MACE-MPA-0 (machine-learned potential) predicts that MgCdGe2P3As (space group P1, No. 1) has an energy of formation of -0.2 eV/atom.

SG4 gives La2AgAuGa4 (space group Amm2) an energy of formation of -0.6 eV/atom.

DFT-r2SCAN gives BeCo2Si (space group P4/mmm, No. 123) an energy of formation of -0.4 eV/atom.

DFT-PBEsol gives Ca2Fe2N3 (space group C2/m) an energy of formation of -0.7 eV/atom.

DFT-PBEsol predicts that YNiSi (space group I41md, No. 109) has an energy of formation of -0.9 eV/atom.

AM05 gives CaLaAgS2Se (space group Cmcm, No. 63) (remark: doubtful: it includes the strain energy of another functional's geometry) an energy of formation of -1.6 eV/atom.

DFT-HSE06 gives LaZnSb (space group P63/mmc, No. 194) (remark: doubtful: it includes the strain energy of another functional's geometry) an energy of formation of -0.9 eV/atom.

DFT-r2SCAN gives CaLa3Pt2Si2 (space group P1, No. 1) an energy of formation of -1.0 eV/atom.

PET-OMat-S (machine-learned potential) predicts that Pb4HgSe2Te3 (space group I4mm) has an energy of formation of -0.4 eV/atom.

PET-OMAD-S (machine-learned potential) gives Na4HgP2 (space group R-3m) an energy of formation of -0.3 eV/atom.

DFT-r2SCAN predicts that MgY2S3 (space group P-3m1, No. 164) has an energy of formation of -2.1 eV/atom.

DFT-r2SCAN gives Sr2CuGa (space group R3m, No. 160) an energy of formation of -0.3 eV/atom.

r²SCAN+rVV10 gives C8H4Cr2O8P2 (space group Cmce, No. 64) an energy of formation of -0.6 eV/atom.

AM05 gives Sr2LiAuIn4 (space group Amm2, No. 38) (remark: doubtful: it includes the strain energy of another functional's geometry) an energy of formation of -0.5 eV/atom.

rSCAN predicts that CoNi3Si2 (space group P-6m2, No. 187) (remark: doubtful: it includes the strain energy of another functional's geometry) has an energy of formation of -0.4 eV/atom.

DFT-HSE06 predicts that HfV2C2 (space group Immm) (remark: doubtful: it includes the strain energy of another functional's geometry) has an energy of formation of -0.8 eV/atom.